reaction Al(MeCp)I* → Al(MeCp)* + I* on Al/Sc-terminated Al3Sc(111)
functional: harmonic transition-state theory on rev-vdW-DF2
remark: this method missed its lab check on barriers
log10 k_b (s⁻¹ per site, unit coverages) at 300 °C: 10.0

the second transition state in the aqueous cleavage of the Si-O bond of Si(OSiH3)2F-OSiH3 (a cluster model of SiO2) by HF2⁻, 3 further explicit waters, etchant at 1 mol/L, associative path; at this point: Si-F forms and 3 H transfers
functional: ωB97M-V/SMD//B3LYP-D4
Wiberg bond index (WBI) for the Si-O bond to the departing group: 0.56
IAO atomic charge at the Si centre: 1.90 e
net atomic charge of the leaving O from IAO population analysis: -1.00 e
Wiberg bond order (WBO) of the forming silicon–fluorine bond: 0.23